First-principles data

DFT (r2SCAN) gives ordered Mg$_{0.25}$Cd$_{0.75}$Se$_{0.25}$Te$_{0.75}$ (space group P3m1) a softest optical mode frequency at q = 0 (negative if unstable) of 24.91 cm-1.

vdW-DF3-opt2 gives TaVPd$_2$Al$_2$ (space group P$\bar{4}$m2) (remark: without LO-TO splitting) a highest-frequency Γ mode without LO–TO splitting of 320 cm-1.

DFT (r2SCAN) predicts that NiCuAl$_2$ (space group R3m) has an electronic density of states near the Fermi level (within about 0.2 eV) of 0.415 states/eV per atom and an average electron speed at the Fermi level of 5.294 10⁵ m/s.

MS1 predicts that ordered Sn$_{0.5}$Ge$_{0.5}$ (space group P$\bar{6}$m2) has a V/N of 29.2 A^3/atom.

r2SCAN+rVV10 gives WO2Cl2 (space group Cmcm) (remark: without LO-TO splitting) a highest-frequency Γ mode without LO–TO splitting of 794 cm-1.

DFT-PBEsol predicts that RbScIn$_2$Cl$_6$ (space group R3) has a direction-averaged hole mass m$_h$ (harmonic mean) of 1.953 m_e, a G$_H$ of 2.52 GPa, an E$_{VRH}$ of 7.17 GPa, a single-crystal elastic constant C11 of 25.34 GPa and a single-crystal elastic constant C12 of 22.01 GPa.

DFT (r2SCAN) gives TaRuFe$_4$ (space group F$\bar{4}$3m) (remark: doubtful) a G$_H$ of 100.9 GPa, an E$_{VRH}$ of 259.0 GPa, a single-crystal elastic constant C11 of 322.9 GPa, a single-crystal elastic constant C12 of 137.3 GPa, a single-crystal elastic constant C44 of 106.7 GPa and a VRH Poisson's ratio of 0.283.

HISS predicts that WPdNi$_4$ (space group F$\bar{4}$3m) has a V/N of 11.5 A^3/atom.

DFT (LDA) gives In3Al2Sb2As3 (space group R3m) (remark: doubtful: it includes the strain energy of another functional's geometry) an E$_f$ of -0.17 eV atom⁻¹.

r2SCAN-L predicts that ordered GaAs$_{0.4}$Sb$_{0.6}$ (space group R3m) has an electronic density of states near the Fermi level (within about 0.2 eV) of 0.028 states/eV per atom.

TM gives MgYPd$_2$ (space group P4/mmm) an E$_f$ of -0.69 eV atom⁻¹.

DFT (r2SCAN) gives Ti$_2$PtN (space group R$\bar{3}$m) (with the lattice vectors of Ti$_2$RhN) (remark: doubtful) a Drude plasma energy ħω_p along the c axis of 2.243 eV.

TM gives YSc$_2$S$_3$ (space group P$\bar{3}$m1) an electronic density of states near the Fermi level (within about 0.2 eV) of 0.480 states/eV per atom.

HSE06+D3 predicts that HfRuI6 (space group P-31m) (+1.5% biaxial strain in the (0001) plane) has a softest optical mode frequency at q = 0 (negative if unstable) of -32.75 cm-1.

DFT-PBEsol predicts that MgGa$_2$GeN$_4$ (space group I$\bar{4}$2m) has a conduction-band effective mass of 0.19 m_e.

hybrid DFT (HSE06) gives NiGaO3 (space group P63/mmc) (+1% biaxial strain in the (11-20) plane) (remark: doubtful) a theoretical energy band gap of 1.75 eV.

DFT (r2SCAN) predicts that ordered Ga$_{0.75}$Al$_{0.25}$As$_{0.25}$Sb$_{0.75}$ (space group Pmm2) (under biaxial strain of -1.2% in the (100) plane) has a softest optical mode frequency at q = 0 (negative if unstable) of 56.15 cm-1.

PET-MAD-S 1.6 (machine-learned potential) gives ordered CsLiCdSe$_{1.5}$S$_{0.5}$ (space group C2) a softest optical mode frequency at q = 0 (negative if unstable) of 43.88 cm-1.

hybrid DFT (HSE06) predicts that Ti2Rh (space group I4/mmm) has a softest optical mode frequency at q = 0 (negative if unstable) of 177.2 cm-1.

PBEsol+DMFT gives WC-type molybdenum phosphide a maximum dynamically screened moment of a d shell in the paramagnetic state of 0.070 μB, an instantaneous d-shell moment (maximum over sites) of 1.716 μB and a quasiparticle mass enhancement 1/Z of 1.088.

HSE06+BSE predicts that NaInO2 (space group R3m) has a refractive index at λ = 589 nm from the Bethe–Salpeter equation of 2.055.

hybrid DFT (HSE06) gives MgSc$_2$Ir (space group P4/mmm) an E$_f$ of -0.67 eV atom⁻¹.

MS-B86bl gives ordered In$_{0.5}$Ga$_{0.5}$P$_{0.5}$As$_{0.5}$ (space group R3m) (-4.5% (0001) biaxial strain, out-of-plane dimension fixed) a strain energy of 50.79 meV/atom and an average in-plane stress (tensile positive) of -8.242 GPa.

SCAN gives BaRu$_2$GeP (space group I4mm) an E$_f$ of -0.78 eV atom⁻¹.

SevenNet-0 (machine-learned potential) gives Ga3AlP2Sb2 (space group Cmm2) (+1.5% uniaxial strain along [001]) a V/N of 24.9 A^3/atom.

hybrid DFT (HSE06) gives AlZr$_2$Au$_3$ (space group P4/mmm) a V/N of 18.3 A^3/atom.

r2SCAN+rVV10 gives Ni2AgZn (space group P4/mmm) (at 6 GPa) a V/N of 12.1 A^3/atom.

WC gives ordered LaHg$_{0.75}$Zn$_{0.25}$ (space group P4/mmm) (at 8 GPa) a V/N of 24.1 A^3/atom.

r2SCAN+rVV10 predicts that HfTiRuPtSb2 (space group Cc) (+0.8% uniaxial strain along [010]) has a strain energy of 0.714 meV/atom and a uniaxial stress (tension positive) of 1.436 GPa.

HISS gives SrZnSeO$_5$ (space group C2/c) (with the lattice vectors of SrZnTeO$_5$) (remark: without LO-TO splitting) a highest-frequency Γ mode without LO–TO splitting of 729 cm-1.

MS2 predicts that Mo$_3$Al (space group Cmcm) (with the lattice vectors of Ta$_3$Al) (remark: doubtful: a control may not isolate what it is meant to, or may not be quite as described) has an electronic density of states near the Fermi level (within about 0.2 eV) of 0.578 states/eV per atom.

DFT-PBEsol predicts that Cd$_2$ZnF$_6$ (space group P$\bar{3}$m1) (remark: doubtful) has a direction-averaged hole mass m$_h$ (harmonic mean) of 2.127 m_e.